DFT results

Crystal, Theory, Remark, Thermochemical threshold energy at 0 K [eV]
the gas-phase dissociative ionization e⁻ + SbO2(OH) → SbO(OH) + O⁺ + 2 e⁻, r²SCAN-D4//ωB97X-D3(BJ), not checked against measurements, 16.04